According to evGW0@r2SCAN, C22H12S2 in P21 has a theoretical direct band gap of 3.260 eV.
According to hybrid DFT (HSE06), monoclinic Cu₂ZnY₂S₅ in Cm has a theoretical direct band gap of 2.273 eV.
According to HSE06@PBE, trigonal SnZn₅Te₆ in P3m1 has a theoretical direct band gap of 1.499 eV.
According to MS-B86bl, hexagonal potassium astatide (KAt) in P6₃/mmc has a theoretical direct band gap of 3.673 eV.